r²SCAN on HSE06 geometries predicts that the vacancy–Y complex (V_N–Y_Al) in 2H-aluminium nitride (charge 0, spin 1/2, about Cs symmetry, nucleus: N with 4 Al at 1.87 to 1.89 Å, 4.18 Å from the atom with the most spin, mean of 2 alike) has an e²Qq/h (¹⁴N) of -0.07 MHz and a local spin population from Voronoi analysis of 0.021 electrons.